Computed values

Task: estimate the r2SCAN+rVV10 result for the ligand transfer O* + PCl3 → O-PCl2* + Cl*, which hands Cl to a top Y atom (originally bonded to 5 O) on clean (111) surface of bixbyite Y₂O₃ (1.94 nm² cell).
Answer: Cl-Y distance at the transition state (a bond that the reaction forms) 2.87 Å, P-O distance at the transition state (a bond that the reaction forms) 1.72 Å, P-Cl distance at the transition state (a bond that the reaction breaks) 2.29 Å and lower bound on the transition state's imaginary frequency 76 cm-1